Crystal; Space group; Functional; Bulk modulus B_0 [GPa]
trigonal Cd5HgS4Te2; P3m1, #156; PET-OMat-S (machine-learned potential); 44
Zr8Co2CuNi; P422; EAM (force field); 124
LaCN2F; Cmcm; r²SCAN; 106
tetragonal Hg3ZnTe4; I-42m, #121; GAM; 28
orthorhombic SnCdSeTe; Pmc21, #26; rVV10; 29
CsKLi2Se2; P4mm; PET-MAD-S 1.6 (machine-learned potential); 17
orthorhombic CsLi2Sb; Pmmn, #59; GGA-PBEsol; 17
tetragonal Na2GeN2; I4/mmm, #139; GAM; 34
Nb3Ta2Mo4; P-3m1; MACE-MPA-0 (machine-learned potential); 251
tetragonal In2GeO; I-42d, #122; HSE06; 71
rhombohedral RaPdI6; R-3m, #166; PET-MAD-S 1.6 (machine-learned potential); 19
monoclinic TiZrMoSi6; P2, #3; MACE-MPA-0 (machine-learned potential); 188
cubic Sc4As3Se; Pm-3m, #221; SevenNet-l3i5 (machine-learned potential); 84
monoclinic Nb10GaGe; C2/m, #12; GGA-PBEsol; 181
trigonal Sr3Ti2HfO9; P-3m1, #164; MACE-MPA-0 (machine-learned potential); 167
MgCd2Sc6Zn3; Cmmm; PET-MAD-S 1.6 (machine-learned potential); 68
Sc2TiZnC; P4/mmm; GGA-PBEsol; 117
tetragonal Y3Ir2Cu; P4/mmm, #123; GGA-PBEsol; 112
monoclinic Ba2SrIn2As3P; Cm, #8; GGA-PBEsol; 42
monoclinic Al2Ga2SnAs2Se; C2, #5; GGA-PBEsol; 58
Zr2Sn; Cmmm; HSE06; 109
W3Ta; Pmm2; EAM (force field); 261
rhombohedral Na4BaAs2; R-3m, #166; GGA-PBEsol; 28
monoclinic MgSnN2; Cm, #8; SevenNet-l3i5+D3(BJ) (machine-learned potential); 118